First-principles data

Formula & Space group & Case & Theory & Remark & Result \\
\hline
ordered Sc$_{0.5}$Ga$_{0.5}$N & No. 166 & +0.5% isotropic strain within the (10$\bar{1}$0) plane & PBE & without LO-TO splitting & maximum zone-center phonon frequency (no LO-TO splitting) 615 cm^-1 \\
FeHfB & No. 189 & - & MACE-MPA-0 (machine-learned potential) & - & V/N 11.8 Å3/atom \\
La$_2$MgGeO$_6$ & No. 123 & - & PBEsol & - & V/N 11.4 Å3/atom \\
MoHfN$_2$ & No. 174 & - & PET-OMat-S (machine-learned potential) & - & c$_{44}$ 146.5 GPa; Poisson's ratio ν$_H$ in the Hill approximation 0.289; polycrystalline longitudinal sound velocity 6.476 km/s; polycrystalline shear wave velocity 3.527 km/s; elastic-constant Debye temperature T$_D$ 517.0 K \\
stannite HgCu$_2$SiTe$_4$ & - & uniaxial strain ∥ [110]: +0.75% & MACE-MPA-0 (machine-learned potential) & - & V/N 29.2 Å3/atom \\
GaIn$_3$Se$_3$S & No. 156 & - & PBE+D3(BJ) & - & V/N 27.2 Å3/atom \\
Sn$_3$TiS$_2$Se$_6$ & No. 156 & - & PBE+D3(BJ) & - & lattice parameter a 3.730 Å; cell length c 23.68 Å; density 5.482 g/cm3; average distance from each atom to its closest neighbor 2.639 Å; minimum first-shell coordination distance d$_{min}$ of Sn 2.605 Å; distance from Sn to its farthest first-shell neighbor 2.702 Å \\
rock-salt cesium iodide & - & -3% isotropic strain within the (001) plane & PET-MAD-S 1.6 (machine-learned potential) & - & wavenumber of the lowest-lying optical phonon at the Brillouin zone centre (negative if imaginary) 57.38 cm^-1 \\
Zr4S2Se3Te3 & P3m1 & - & r2SCAN+rVV10 & - & wavenumber of the lowest-lying optical phonon at the Brillouin zone centre (negative if imaginary) 11.20 cm^-1 \\
InPbLi$_2$ & No. 47 & P4/mmm-ordered, unlike-pair fraction 33% & PET-MAD-S 1.6 (machine-learned potential) & doubtful: it relaxed to a cell whose proportions differ from the given one's by over 8% & energy relative to the P4/mmm ordering with 67% unlike pairs 1.063 meV/atom \\
cubic PTO & - & - & GW (G0W0@PBEsol) & doubtful: the step to a band edge, which was taken from another method's bands, may not hold here & theoretical minimum direct band gap 3.063 eV \\
AlB$_5$N$_6$ & No. 187 & - & RPBE & - & theoretical minimum direct band gap 2.674 eV \\
HfZrSrBaO$_6$ & No. 216 & - & PBEsol & - & theoretical minimum direct band gap 3.398 eV \\
RuCo$_3$ & No. 187 & - & LDA & - & N(E) within ~0.2 eV of E$_F$ 1.121 states/eV per atom; avg. Fermi velocity v$_F$ 3.256 10⁵ m/s; spin polarization near the Fermi level -14.47 %; largest atomic spin magnetic moment 1.528 μB \\
Pt$_3$Fe$_2$Mn & No. 123 & - & PBE & - & E$_f$ -0.26 eV per atom \\
AlGa$_2$P$_2$As & No. 119 & - & GFN1-xTB (tight binding) & - & c$_{44}$ 45.16 GPa \\